4H-SiC (P63mc) with Al on 2.78% of the Si sites (1.3×10²¹ cm⁻³), periodic array of neutral dopants, site beside 4 C (hexagonal), at the undoped r2SCAN lattice, site symmetry 3m, no spin-orbit coupling | DFT-r2SCAN (remark: not checked against measurements; another form is close in energy, and other methods may prefer it) | valence-band shift ΔEv relative to the undoped crystal, aligned at the host cores 0.105 eV | VBM spectral weight 89 % | Al contribution to the valence band maximum 2.4 % | CBM shift upon doping, with host-core alignment 0.069 eV | Bloch spectral weight of the CB edge 99 % | Al contribution to the conduction band minimum 0.8 %
initially unmodified, bare monoclinic ZrO2(-111) in which 0.8 O per square nanometre have each given way to 2 Br, 1.33 nm² cell | r2SCAN+rVV10 (remark: from a provisional projection) | initial-state average ICOHP of the back bonds to O left unbroken, for surface Zr that gains 1 added Br neighbours -3.97 eV | average Zr-O back-bond ICOHP after surface modification (unbroken bonds, surface Zr with 1 added Br) -4.07 eV
Cu (Fm-3m), randomly placed interstitial N atoms, 12.0 per 100 lattice sites | DFT-PBEsol | typical N–N nearest-neighbor distance 2.76 Å | typical separation of N from its nearest Cu neighbour 1.86 Å | typical Cu–Cu nearest-neighbor distance 2.48 Å
low-density a-InGaZnO4 (ρ = 5.53 g/cm³), O atom (neighbours Ga at 1.87 Å (which has 4 O), Zn at 1.88 Å (4 O), Ga at 2.07 Å (5 O), Zn at 2.20 Å (4 O)), defect-free, quenched sample 2 | LAK ΔSCF on r2SCAN geometries (remark: not checked against measurements; a learned potential made the glass) | ΔBE(O 1s) relative to the O mean in the defect-free film 0.49 eV
amorphous SiCN:H dielectric whose H atomic fraction is 21% (represented by Si46N32C26H28), one NH3 molecule, at one cell's bottleneck, in a ring of 9 Si, 3 C and 6 N atoms, centred 1.9 Å from the nearest atom of the undisturbed glass, closest contact H to H 1.66 Å | r2SCAN on r2SCAN+rVV10 geometries (remark: not checked against measurements; the glass is a bond-switching model; for the intact gas, which may also react with the glass) | activation energy of permeability (peak of the lowest-barrier path across the glass, gas-phase reference) 1.53 eV | activation energy for diffusion, from the most stable site to the top of the easiest path through the glass 2.00 eV
aqueous cleavage of the Si-O bond of Si(CH2NH2)(OH)2-OSiH3 (a cluster model of a low-k film or a silane's monolayer) by water, 3 further explicit waters, in pure water, associative path | LC-ωPBE-D3(BJ)/SMD//B3LYP-D4 (remark: this method missed its lab check) | reactant-complex free energy at 25 °C, referenced to the free reactants -22.0 kJ/mol | Gibbs free energy difference ΔG at 25 °C of transition state 1 (Si-O formation accompanied by H transfer) with respect to the sum of the isolated reactants 31.6 kJ/mol | ΔG of the adduct intermediate with respect to the separate reactants at 25 °C -5.7 kJ/mol | relative free energy of TS2 at 25 °C (Si-O cleavage, separated reactants taken as zero) 21.2 kJ/mol | Gibbs energy ΔG of the post-reactive complex relative to the reactants at infinite separation (25 °C) -16.1 kJ/mol
near-interface O vacancy in Al2O3/Al0.25Ga0.75N(0001), 1.1 Å into the amorphous Al2O3 from interface 2, the N face, (000-1), of Al0.25Ga0.75N against Al2O3, at a site bonded to 3 Al | DFT-HSE06 (remark: one site in one model; the defect moves or rebonds away from this site) | net spin polarization N↑ − N↓ in charge state -1 1 Bohr magnetons | shortest Al-Al distance across the vacancy in charge state -1 2.99 Å | Hirshfeld spin moment of the Ga atom carrying the most spin, charge state -1 0.27 Bohr magnetons
tantalum mononitride (#187), WC-type structure, in shear on (0001) along [1-100], other stresses relaxed | DFT-r2SCAN | Cauchy shear stress τ under 1.4% shear deformation 3.51 GPa | Cauchy shear stress τ under 3.5% shear deformation 8.71 GPa | Cauchy shear stress τ under 7% shear deformation 16.9 GPa | Cauchy shear stress τ under 10.5% shear deformation 24.1 GPa | Cauchy shear stress τ under 14% shear deformation 28.4 GPa | Cauchy shear stress τ under 15.9% shear deformation 29.0 GPa